{"formula": "RbLiMgBr4", "sg": "#11", "xc": "r2SCAN + SOC", "valence spin splitting [meV]": 0.00, "valence spin splitting coefficient α [eV Å]": 0.00, "conduction spin splitting [meV]": 0.00, "conduction spin splitting coefficient α [eV Å]": 0.00}
{"formula": "C8H10N2O2", "sg": "#4", "xc": "r2SCAN + SOC", "valence spin splitting [meV]": 0.00, "conduction spin splitting [meV]": 0.00}
{"formula": "Ba6Ge2NF", "sg": "#14", "xc": "r2SCAN + SOC", "valence spin splitting [meV]": 0.00, "valence spin splitting coefficient α [eV Å]": 0.00, "conduction spin splitting [meV]": 0.00, "conduction spin splitting coefficient α [eV Å]": 0.00}
{"formula": "ZnMoO4", "sg": "C2/c", "xc": "r2SCAN + SOC", "valence spin splitting [meV]": 0.00, "valence spin splitting coefficient α [eV Å]": 0.00, "conduction spin splitting [meV]": 0.00, "conduction spin splitting coefficient α [eV Å]": 0.00}